DFT results

r²SCAN molecular dynamics run on InGaZnO4, O primary knock-on atom (PKA), layered, Ga/Zn-ordered, axes b < a < c, PKA bonded to 1 Ga and 3 In, 182-atom supercell, 0 K, recoil ~3° off [010], 43° from the closest bond direction, impact parameter 0.2 Å to the O atom 3.3 Å ahead, single trajectory, recoil energy 15.7 eV (remark: may be off, as a trajectory didn't conserve energy well) finished: PKA displacement at t = 312.19 fs = 3.67 Å
HSE06 on r²SCAN geometries run on amorphous In-Ga-Zn oxide (In:Ga:Zn = 2:1:3), Zn atom (bonded to 3 O and 1 H; to 4 O without the defect; 1.84 Å from the defect) at an O vacancy holding one H (charge -1; as H on metal; the missing O was bonded to 2 In and 2 Zn; nearest metals Zn at 1.7 Å, In at 1.8 Å, Zn at 2.0 Å, In at 2.4 Å and In at 3.5 Å) (remark: such values missed their lab check; a learned potential made the glass; it may ionize in a larger cell; metals trap two of the electrons, and in HSE06 such forms are almost never as stable as charge +1) finished: ⁶⁷Zn C_Q = 34.8 MHz
harmonic transition-state theory on optB88-vdW//rev-vdW-DF2 run on the reaction Ru(tmm)(CO)3* → Ru(CO)3* + tmm* on Al-terminated RuAl(100) precovered with 14.9 Al per nm², 1.61 nm² cell, tmm: trimethylenemethane (remark: the same calculation in rev-vdW-DF2 missed its lab check on clean surfaces' barriers; the barrier may be far too high, as the path may not begin at the reactant's lowest pose; the surface itself rearranges; the layer is metastable; the path may rise further; only an estimate, as no saddle converged; may be too fast, as any rise to the separated fragments isn't counted) finished: common logarithm of the reaction probability per molecule striking the surface from the gas at 300 °C = 0.0
ωB97M-V/C-PCM//B3LYP-D4 run on Si–Si bond cleavage in the silicon cluster model SiF3-SiH3 by HF2⁻ in the presence of NH4⁺ in aqueous solution, with 3 extra water molecules treated explicitly, 1 mol L⁻¹ preassembled etchant, via an associative pathway (remark: this method missed its lab check; the change with temperature is unreliable) finished: log10 of the pseudo-first-order Eyring rate constant per bond in s⁻¹ at 80 °C and 1 mol/L preassociated etchant = 2.0
r²SCAN on r²SCAN+rVV10 geometries run on hydroxylated wurtzite ZnO(10-10), with 3.0 terminal OH, 3.0 bridging OH and 3.0 H2O per nm², C atom (in C4H12NSi; bonded to 2 H, N and C; one of 2 alike) of the adsorbed product of the step O-H* + SiH2(NEt2)2 → O-SiH2(NEt2)* + HNEt2, coverage 0.75 per nm² (remark: the product may have lower forms) finished: net Bader charge of the carbon atom in the ground state = 0.41 e, Bader atomic charge q(C) in the core-hole final state, hole charge counted = -0.72 e, core-hole-induced increase in the adsorbate's Bader electron count (overestimates CT) = 0.09, initial-state C 1s CLS range over like atoms (max − min) = 0.11 eV
B3LYP-D4/C-PCM run on 2nd intermediate in Si-Ge cleavage with OH⁻(aq) as the etching species and the SiH2(GeH3)-GeH3 cluster standing in for SiGe, 2 further explicit waters, etchant at 1 mol/L, associative path; at this point: with the bond broken and a new group on the center finished: Si-Ge bond distance (bond to the leaving group) = 4.103 Å, new Si–O bond length = 1.668 Å, angle between the newly bound group and the leaving group at the reaction center = 50 degrees
HISS run on wurtzite AlN [P63mc], Ta dopant on an Al site, net magnetization 0 μB (q = +2), 1 μB (q = +1) (remark: from an extrapolated curve; such barriers missed their lab check, and real ones can be far lower) finished: classical barrier for electron capture at charge state +2 (configuration-coordinate diagram) = 1.40 eV
HSE run on a Ge dangling bond (backed by two Ge and one O) near the interface of SiO2 on Ge(001), 0.6 Å into the Ge from interface 1 (remark: one site in one model) finished: net magnetic moment (spin only) in charge state +1 = 0.00 Bohr magnetons, Ge–O bond length, the shortest bond of the Ge atom, in charge state +1 = 1.794 Å, intrinsic atomic orbital charge, Ge atom, q = +1 = 0.84 e
harmonic transition-state theory on rev-vdW-DF2 run on the reaction SiH3N(CH3)2* → N(CH3)2* + SiH3* on Si-terminated CoSi2(111) precovered with 3.6 CO per nm², 1.12 nm² cell (remark: this method missed its lab check on clean surfaces' barriers; a lower path may have been missed; may be too fast, as any rise to the separated fragments isn't counted) finished: log10 of the forward rate constant in s⁻¹ at 200 °C = 4.8, log10 of the forward rate constant in s⁻¹ at 300 °C = 6.1, log10 of the forward rate constant in s⁻¹ at 400 °C = 7.0
PBEsol + harmonic transition-state theory on rescaled r²SCAN geometries and vibrations run on trigonal Ta2C [P-3m1], Cl interstitial migration, ground state Cl_C with the C atom pushed out, slow axis [001] (remark: not checked against measurements; the lowest interstitial has a host atom off its site, which may take a high barrier to reach; in the undisturbed crystal it would dissolve less, bind to vacancies more strongly and perhaps move faster; one saddle of the network is mostly a move of host atoms, with an assumed prefactor; one hop wasn't confirmed by a DFT saddle, so a barrier may be higher; most of the impurity would be trapped at vacancies, so a measured diffusivity would be lower; reaching this path from the most stable site may cost more) finished: log10 of the diffusion coefficient in m²/s at 100 °C = -58.6, log10 of the diffusion coefficient in m²/s at 400 °C = -35.6, log10 of the diffusion coefficient in m²/s at 800 °C = -25.0, Arrhenius activation energy E_a of diffusion at 400 °C = 3.82 eV, log10 D_0 (D_0 in m²/s, T = 400 °C) = -7.0
rev-vdW-DF2//r²SCAN+rVV10 run on 2×1-reconstructed Si0.5Ge0.5(100) surface, one F per dimer atom, etch step (*Ge)GeF3 → *GeF + GeF2(g) (GeF2 leaving; once the site has reacted with 2 F2), simulation cell with a 1.22 nm² cross-section parallel to the surface (remark: r2SCAN+rVV10 missed its lab check on barriers; one random arrangement of the alloy; other bonds change too) finished: ΔE‡ = 0.88 eV, E_a,rev (from an intermediate) = 0.85 eV, overall energy barrier, desorption included (largest energy rise from any state to any later state) = 0.99 eV
PBE0-D3(BJ)//ωB97X-D3(BJ) run on gas-phase ligand exchange Rh(EtCp)(CO)2 + AlH3 → RhH(CO)2 + AlH2(EtCp) (remark: not checked against measurements) finished: ΔH_r(T = 298 K) = 85.2 kJ/mol
LAK on r²SCAN geometries run on amorphous In-Ga mixed oxide with a molar In-to-Ga ratio of 1:5, O atom (bonded to 2 In and 1 Ga; 3.54 Å from the defect) at an O vacancy holding one H (charge -1; as H on metal; the missing O was bonded to 1 In and 2 Ga; nearest metals Ga at 1.3 Å, Ga at 2.0 Å, In at 2.2 Å, Ga at 3.5 Å and Ga at 3.6 Å) (remark: such values missed their lab check; a learned potential made the glass; metals trap two of the electrons, and in HSE06 such forms are almost never as stable as charge +1) finished: ¹⁷O NMR quadrupolar coupling parameter C_Q = 1.76 MHz
rev-vdW-DF2 run on dissociation of adsorbed Mo(cyclo[CCHCHCHCH])(CO)2(NO) into Mo(CO)2(NO)* and cyclo[CCHCHCHCH]* on Mo(110) (remark: the barrier may be far too high, as the path may not begin at the reactant's lowest pose) finished: d(Mo–C) at the transition state for the bond being cleaved = 2.67 Å, net atomic Bader charges summed over the adsorbate in the transition state = -3.48 e
HSE run on monoclinic ZrO2 [P21/c], Pt on Zr's site, charge -3, spin 1/2, about C1 symmetry, nucleus: O with 4 Zr at 2.10 to 2.30 Å, 4.63 Å from the atom with the most spin (remark: this charge is never the stable one) finished: isotropic hyperfine parameter a for ¹⁷O = -4.36 MHz, electron–nuclear dipolar coupling constant T for ¹⁷O (A∥ = A_iso + 2T) = -1.11 MHz, ¹⁷O NQCC = -0.76 MHz, η_Q = 0.21, spin density integrated over the atom's Voronoi cell = 0.008 electrons, s contribution to the site's PAW-sphere spin magnetisation = 0.001 electrons
r²SCAN+rVV10//rev-vdW-DF2 run on SiHI2 on the Si-terminated tetragonal MoSi2(112) surface at an initial Br coverage of 6.5 atoms/nm², 1.24 nm² of surface per periodic cell (remark: the same calculation in rev-vdW-DF2 missed its lab check on clean surfaces; the surface itself rearranges; the layer rearranges into a higher form than its reference, and a lower one may exist; an adsorbed state may be short-lived; the layer has a lower arrangement that the search missed) finished: adsorption energy relative to that on the clean surface (positive = destabilized) = 1.16 eV